DFT results

Compound	Space group	Case	Theory	Remark	Result
Ta₂V₃W	R3̄m, No. 166	-	HSE12s	-	density of states within about 0.2 eV of the Fermi energy 0.268 states/eV per atom
MgNiPtZn	F4̄3m, No. 216	same cell size and shape as MgIrPtZn	SCAN	doubtful: the cells may be in different spin or electronic states, so their differences needn't come from the stated change	density of states within about 0.2 eV of the Fermi energy 0.290 states/eV per atom; average Fermi velocity 7.414 10⁵ m/s
Ta₃PdZn₂	P4/mmm, No. 123	-	rVV10	-	density of states within about 0.2 eV of the Fermi energy 0.616 states/eV per atom
Ti₄SiC₂Sb	P6̄m2, No. 187	-	DFT-LDA	-	density of states within about 0.2 eV of the Fermi energy 0.478 states/eV per atom
ZrTaMo₂	Fm3̄m, No. 225	same cell size and shape as ZrTaNb₂	HSE06 hybrid DFT	-	density of states within about 0.2 eV of the Fermi energy 1.166 states/eV per atom; average Fermi velocity 5.290 10⁵ m/s
CaMg	Pm3̄m, No. 221	-	BEEF-vdW	-	density of states within about 0.2 eV of the Fermi energy 0.903 states/eV per atom; average Fermi velocity 5.660 10⁵ m/s; polarization-averaged intraband plasma energy 5.648 eV; direction-averaged ρλ 10.89 10⁻¹⁶ Ω m²
Hf₄PtPd	P4/mmm, No. 123	uniaxial [001] strain of -2.4%	DFT (PBEsol)	-	density of states within about 0.2 eV of the Fermi energy 0.501 states/eV per atom; E_strained − E_unstrained 3.375 meV/atom; applied uniaxial stress (σ > 0 for tension) -2.599 GPa
TaNb₂Mo₅	I4/mmm, No. 139	biaxially strained by -1.5% in the (001) plane, cell otherwise fixed	HSE06 hybrid DFT	-	density of states within about 0.2 eV of the Fermi energy 0.438 states/eV per atom; E_strained − E_unstrained 14.47 meV/atom; mean in-plane stress (negative in compression) -9.878 GPa
AgInGa	Ima2, No. 46	-	HSE06 hybrid DFT	-	density of states within about 0.2 eV of the Fermi energy 0.322 states/eV per atom
Mg₂Pd₃Ga	P3̄m1, No. 164	-	LDA (VWN)	-	density of states within about 0.2 eV of the Fermi energy 0.397 states/eV per atom
Nb₃Mo₃RuCu	Pmm2, No. 25	-	DFT (PBEsol)	-	density of states within about 0.2 eV of the Fermi energy 0.868 states/eV per atom; G_VRH 91.78 GPa; isotropic Young's modulus in the Voigt–Reuss–Hill (VRH) scheme 243.6 GPa; Hill-averaged Poisson ratio 0.327; polycrystalline longitudinal elastic wave velocity vl 6.043 km s⁻¹; isotropic aggregate VS 3.063 km s⁻¹
Hf2W3Mn	R-3m	on the lattice of Hf2Cr3Mn	SCAN	-	density of states within about 0.2 eV of the Fermi energy 0.561 states/eV per atom
Nb2CuCS2	P3m1	-1.5% biaxial strain in the (11-20) plane	rev-vdW-DF2	-	density of states within about 0.2 eV of the Fermi energy 0.270 states/eV per atom
Nb₄V₂Mo₃	P3̄m1, No. 164	-	r2SCAN meta-GGA	-	density of states within about 0.2 eV of the Fermi energy 0.983 states/eV per atom
NbPd₂Al	P4/mmm, No. 123	-	r²SCAN+SOC	-	density of states within about 0.2 eV of the Fermi energy 0.572 states/eV per atom; average Fermi velocity 4.862 10⁵ m/s
Mg₂Sn₃	R3̄m, No. 166	same cell size and shape as Mg₂In₃	DFT (PBEsol)	doubtful	density of states within about 0.2 eV of the Fermi energy 0.491 states/eV per atom
TaV5	Cmmm	on the lattice of TaW5	r2SCAN meta-GGA	-	density of states within about 0.2 eV of the Fermi energy 1.912 states/eV per atom; polarization-averaged intraband plasma energy 5.623 eV; direction-averaged ρλ 5.255 10⁻¹⁶ Ω m²
CaCo₂GeP	I4mm, No. 107	-	DFT (PBEsol)	-	density of states within about 0.2 eV of the Fermi energy 0.680 states/eV per atom; G_VRH 76.51 GPa; isotropic Young's modulus in the Voigt–Reuss–Hill (VRH) scheme 188.5 GPa; C11 225.8 GPa; C12 65.36 GPa; C13 80.77 GPa
As5P3	P3m1	-	r²SCAN+D3(BJ)	-	density of states within about 0.2 eV of the Fermi energy 0.117 states/eV per atom
Sr₃Ga₂SnSi	Imm2, No. 44	-	DFT-LDA	-	density of states within about 0.2 eV of the Fermi energy 0.315 states/eV per atom
molybdenum mononitride (MoN)	R3m, No. 160	same cell size and shape as TiN	r²SCAN+SOC	-	density of states within about 0.2 eV of the Fermi energy 0.394 states/eV per atom; average Fermi velocity 5.793 10⁵ m/s
Hf2GaSb3	P-4m2	at 1.5 GPa	DFT (PBEsol)	-	density of states within about 0.2 eV of the Fermi energy 0.363 states/eV per atom
CuAl2-type Ta₂Ni	-	(100)-plane biaxial strain: +2%	mBEEF	-	density of states within about 0.2 eV of the Fermi energy 0.936 states/eV per atom; E_strained − E_unstrained 11.47 meV/atom; mean in-plane stress (negative in compression) 6.279 GPa
Y₃Au₂In	P4/mmm, No. 123	(100)-plane biaxial strain: +2%	MS-B86bl	-	density of states within about 0.2 eV of the Fermi energy 0.600 states/eV per atom; E_strained − E_unstrained 6.426 meV/atom; mean in-plane stress (negative in compression) 2.088 GPa
InZrCu₄	F4̄3m, No. 216	-	vdW-DF2	-	density of states within about 0.2 eV of the Fermi energy 0.650 states/eV per atom
Y2Sc2CAs2	I4/mmm	-	SCAN	-	density of states within about 0.2 eV of the Fermi energy 0.819 states/eV per atom
LaPd2Al	Pmmn	on the lattice of SrPd2Al	DFT (PBEsol)	doubtful	density of states within about 0.2 eV of the Fermi energy 0.606 states/eV per atom
WMoPt₄	P4/mmm, No. 123	uniaxial [001] strain of +1.6%	TPSS	-	density of states within about 0.2 eV of the Fermi energy 0.680 states/eV per atom; applied uniaxial stress (σ > 0 for tension) 4.868 GPa
Ta₂Si₃C₄Ge	I4̄m2, No. 119	(110)-plane biaxial strain: -1.5%	HSE06 hybrid DFT	-	density of states within about 0.2 eV of the Fermi energy 0.396 states/eV per atom; E_strained − E_unstrained 4.762 meV/atom; mean in-plane stress (negative in compression) -3.795 GPa
MnP-type platinum monogermanide	-	biaxially strained by +1.5% in the (100) plane, cell otherwise fixed	vdW-DF2	-	density of states within about 0.2 eV of the Fermi energy 0.400 states/eV per atom; E_strained − E_unstrained 4.318 meV/atom; mean in-plane stress (negative in compression) 2.287 GPa
Ba₂Li	I4/mcm, No. 140	same cell size and shape as Ba₂Zn	OFR2	-	density of states within about 0.2 eV of the Fermi energy 1.444 states/eV per atom
TiNb₂Al	P4₂/mmc, No. 131	-	optB88-vdW	-	density of states within about 0.2 eV of the Fermi energy 1.351 states/eV per atom